Simulation summary

Within r²SCAN, Reuss's bound at 300 K, tetragonal copper palladium oxide (Cu₄PdO₅) (space group P4₂/m) is found to have a Reuss bulk modulus at 300 K by r2SCAN of 155.4 GPa.
monoclinic (AsF₃)(BF₃) (space group P2₁/c) was studied in r²SCAN+rVV10, where its formation energy equals -2.66 eV/atom.
monoclinic hafnium niobium carbide (HfNb₅C₄) (space group C2/m) was studied in r²SCAN+DMFT at 600 K with a fixed double counting, where its magnetic ions' share of the states at the poorer edge of the gap by DMFT, taken as 0 if there is no gap or a wide band sets it equals 0.00 %.
Cr2MnGe (space group I-4m2) was studied in r²SCAN, where its density equals 7.01 g/cm³, its energy above competing phases equals 41 meV/atom, its cohesive energy equals 3.56 eV/atom and its states at Fermi level equals 0.38 per eV per atom.
trigonal ordered Fe₂Ge₀.₅Si₀.₅ (space group P3m1) was studied in r²SCAN, where its largest atomic moment equals 2.81 μB, its magnetisation equals 1.45 T, its size of the spin polarisation at Fermi level equals 38 % and its lead of parallel spins over the best other order equals 24 meV per magnetic atom.
Within r²SCAN, rhombohedral Zn₂MoSiN₄ (space group R3m) is found to have a formation energy of -0.50 eV/atom.
Within r²SCAN, monoclinic Zr₂(CN₂)N₂ (space group P2₁/c) is found to have a volume of 11.7 Å³/atom.
VFe3Al4 (space group I4/mmm) was studied in r²SCAN, where its formation energy equals -0.21 eV/atom.
Within HSE06 with spin-orbit coupling, trigonal BaIn₂Ge₂As₂ (space group P3̄m1) is found to have an inversion energy by HSE06 (negative if inverted) of -0.26 eV.
rhombohedral vanadium tungsten oxide (V₂W₂O₉) (space group R3̄c) was studied in r²SCAN, where its density equals 7.36 g/cm³, its energy above competing phases equals 36 meV/atom and its cohesive energy equals 6.35 eV/atom.
Within r²SCAN, monoclinic BeAl₂GeN₄ (space group Pc) is found to have a formation energy of -1.18 eV/atom.
Within GGA-PBEsol, cubic NiRh₄In₃ intermetallic (space group Im3̄m) is found to have a volume of 15.2 Å³/atom.